When the reaction RhO(EtCp)* → Rh(EtCp)* + O* on Rh(100) is calculated with r²SCAN+rVV10//rev-vdW-DF2 (remark: the same calculation in rev-vdW-DF2 missed its lab check; a bond is so stretched that an adsorbate may be little more than its pieces), the activation energy from the adsorbed reactant is 0.34 eV. When CHC(CF3)(O)O(a) → CF3C(O)O(a) + CH(a) on the iridium (100) surface is calculated with r²SCAN+rVV10//rev-vdW-DF2 (remark: the same calculation in rev-vdW-DF2 missed its lab check), the activation energy from the adsorbed reactant is 0.65 eV. When CH3CH2OH* → CH3CH2O* + H* on Ru(0001) precovered with 5.9 Cl/nm² (1.02 nm² cell) is calculated with r²SCAN+rVV10//rev-vdW-DF2 (remark: the same calculation in rev-vdW-DF2 missed its lab check on clean surfaces' barriers), the activation energy from the adsorbed reactant is 1.06 eV, the Ea,rev (from separately adsorbed products) is 1.07 eV and the difference in gas-referenced transition-state energy between the covered and clean surfaces (covered − clean) is 0.15 eV. When adsorbed CH3CH2CH2N(CH3)CH3 → adsorbed CH3CHCH2N(CH3)CH3 + adsorbed H on θ-CuAl2(101) with Al/Cu termination is calculated with RPBE//rev-vdW-DF2, the activation energy from the adsorbed reactant is 1.81 eV and the apparent activation barrier, referenced to the gas-phase reactant is 1.69 eV. We ran RPBE//rev-vdW-DF2 on the reaction MoH2Cp2* → MoH2(cyclo[CCHCHCHCH])(Cp)* + H* on Mo(321) (remark: an adsorbate's ring lies on the surface, and has nearly left its metal; it probably has a faster way to split) and found that its activation energy from the adsorbed reactant is 0.81 eV. When the reaction Al(N(CH3)2)3* → Al(N(CH3)2)2* + N(CH3)2* on Al-terminated RuAl(100) precovered with 3.1 N(CH3)2 per nm² (1.61 nm² cell) is calculated with RPBE//rev-vdW-DF2 (remark: the layer rearranges into a higher form than its reference, and a lower one may exist; the search may have missed a lower arrangement of the layer; the reactant is unbound in this method, so this means little), the activation energy from the adsorbed reactant is 0.76 eV. When SiH2I2* dissociation to SiHI2* + H* on the (111) face of Si-terminated CoSi2 carrying 1.8 PF3 per nm² (1.12 nm² cell) is calculated with RPBE//rev-vdW-DF2 (remark: the reactant is unbound in this method, so this means little), the activation energy from the adsorbed reactant is 0.63 eV.